Simulation summary

When Li7Mg2Ga7O16 in P2/m, monoclinic is calculated with r²SCAN, the formation energy is -2.3 eV atom⁻¹.
When a H vacancy in RbBaH3 in P4/nmm, tetragonal is calculated with r²SCAN, against HSE06's band edges, the depth of the donor charge transition level from the CBM is 0.96 eV, the acceptor energy level E_A measured from the top of the valence band is 3.40 eV and the depth of the defect's deepest level from the nearer band edge is 0.96 eV.
We ran r²SCAN+rVV10 on Ac3InN in Pm-3m and found that its formation energy is -0.9 eV atom⁻¹.
When NaVTeO6 in P3, trigonal is calculated with r²SCAN+U, the V/N is 13 Å3/atom.
We ran r²SCAN on ErScOS2 in P4/nmm, tetragonal (remark: 4f moments left out) and found that its net magnetic moment μ is 0.0 μB per atom.
We ran r²SCAN on TbAcNi2Si4 in Amm2, orthorhombic (remark: 4f moments left out) and found that its net magnetic moment μ is 0.0 μB per atom.
When Na2ZnO2 in Ibam is calculated with r²SCAN, the V/N is 13 Å3/atom.
When UNi10Si2 in P4/nmm is calculated with r²SCAN, the max. atomic moment is 1.60 Bohr magnetons, the volume magnetization μ_0M is 0.00 T, the Fermi-level spin polarization magnitude is 0.0 % and the energy gain of the FM state over the most stable alternative spin configuration is -28 meV per magnetic atom.
When ThOs in Pm-3m, cubic is calculated with PBE, the formation energy is -0.1 eV atom⁻¹.
We ran PBE on CsCl-type LaCd and found that its net magnetic moment μ is 0.1 μB per atom.
We ran r²SCAN on Lu2ScGa5O12 in I41/acd, tetragonal and found that its formation energy is -2.8 eV atom⁻¹.
We ran PBE on Pa3Np in Pm-3m, cubic and found that its V/N is 24 Å3/atom.